(11-22) λ-WFe2 surface | DFT-r2SCAN | surface energy: 2.9 J m-2
(10-11) AlNb2N3 surface (P63/mmc, hexagonal) | DFT-r2SCAN | surface energy: 2.7 J m-2
(331) Zr3NbNi2 surface (Fd-3m, cubic), without spin polarization | DFT-r2SCAN | surface energy: 2.1 J m-2
(100) MgVSiO4 surface (Pnma, orthorhombic) | DFT-r2SCAN | surface energy: 1.2 J m-2
LiFeCo2 (P4/mmm), (211) surface | DFT-r2SCAN | surface energy: 1.4 J m-2
(10-14) InCr2W2O3F9 surface (R32, rhombohedral) | DFT-r2SCAN (remark: may be polar) | surface energy: 0.9 J m-2
(011) MnCoSi2 surface (P21, monoclinic) | DFT-r2SCAN | surface energy: 1.9 J m-2
(10-1) CuNiO2 surface (C2/m, monoclinic) | DFT-r2SCAN | surface energy: 0.8 J m-2